DFT results

formula	symmetry	functional	result
LiBiO2	P21/m	rev-vdW-DF2	density 6.998 g/cm³; mean distance to the nearest neighbour 1.965 Å; lattice constant a 5.080 Å; lattice constant b 3.559 Å; lattice constant c 6.596 Å; β of the conventional cell 99.45 °
TiCoSi	F-43m	r2SCAN	density 5.271 g/cm³; mean distance to the nearest neighbour 2.399 Å; lattice constant a 5.539 Å; mean distance from the Ti site to its 4 nearest neighbours 2.399 Å
WPt3	P63/mmc	r2SCAN	density 20.83 g/cm³; mean distance to the nearest neighbour 2.703 Å; lattice constant a 5.532 Å; lattice constant c 4.627 Å; mean distance from the Pt site to its 12 nearest neighbours 2.793 Å
Au7Li	I4/mmm	r2SCAN	density 16.95 g/cm³; mean distance to the nearest neighbour 2.850 Å; lattice constant a 4.043 Å; lattice constant c 16.60 Å; mean distance from the Li site to its 12 nearest neighbours 2.850 Å
Zn2PSb3	Cmc21	r2SCAN	density 5.321 g/cm³; mean distance to the nearest neighbour 2.577 Å; lattice constant a 12.79 Å; lattice constant b 7.317 Å; lattice constant c 7.027 Å; mean distance from the Sb site to its first shell of neighbours 2.578 Å
Cs6H4ClF	C2/m	HSE06	density 3.497 g/cm³; mean distance to the nearest neighbour 3.178 Å; lattice constant a 23.71 Å; lattice constant b 4.565 Å; lattice constant c 7.971 Å; β of the conventional cell 109.6 °
Cd3Sn2SeTe4	R3m	r2SCAN	density 6.748 g/cm³; mean distance to the nearest neighbour 3.034 Å; lattice constant a 4.331 Å; lattice constant c 52.90 Å; mean distance from the Cd site to its 6 nearest neighbours 3.011 Å
LaSi3	Pm-3m	PBEsol	density 4.846 g/cm³; mean distance to the nearest neighbour 3.001 Å; lattice constant a 4.245 Å; mean distance from the La site to its 12 nearest neighbours 3.001 Å